Computed values

compound	space group	method	formation energy [eV per atom]
Rb2Ag2SnTe4	Ibam	r²SCAN+rVV10	-0.60
monoclinic trirutile CrTa2O6	-	r²SCAN+U	-2.91
Ca2CuAlSe4	I-42m	r²SCAN	-1.31
GdCuSi2	Cmcm	r²SCAN	-0.60